First-principles data

GdRhIn<sub>2</sub> [Cmcm, No. 63]; Meep, on r2SCAN; wire-grid PER at 248 nm: 25.7 dB; WGP transmittance at 248 nm: 46 %
ZrPd<sub>8</sub>In<sub>7</sub> [Pm-3m, No. 221]; Meep, on r2SCAN; wire-grid PER at 248 nm: 25.9 dB; WGP transmittance at 248 nm: 44 %
PuNi<sub>2</sub>Ge<sub>2</sub> [P4/nmm, No. 129]; Meep, on r2SCAN; wire-grid PER at 248 nm: 32.8 dB; WGP transmittance at 248 nm: 45 %
NaCr2Te4 [P2/m]; Meep, on r2SCAN; wire-grid PER at 248 nm: 24.7 dB; WGP transmittance at 248 nm: 44 %
Sc<sub>3</sub>As<sub>2</sub> [Pnma, No. 62]; Meep, on r2SCAN; wire-grid PER at 248 nm: 32.0 dB; WGP transmittance at 248 nm: 44 %
fingerite (Cu<sub>11</sub>V<sub>6</sub>O<sub>26</sub>); Meep, on r2SCAN+U with the gap of HSE06; wire-grid PER at 248 nm: 19.0 dB; WGP transmittance at 248 nm: 54 %
Ba<sub>3</sub>ZnO<sub>4</sub> [R-3c, No. 167]; Meep, on r2SCAN with the gap of HSE06; wire-grid PER at 248 nm: 4.6 dB; WGP transmittance at 248 nm: 84 %
RbAu<sub>4</sub>Pb<sub>4</sub> [P4<sub>2</sub>/nmc, No. 137]; Meep, on r2SCAN; wire-grid PER at 248 nm: 14.8 dB; WGP transmittance at 248 nm: 41 %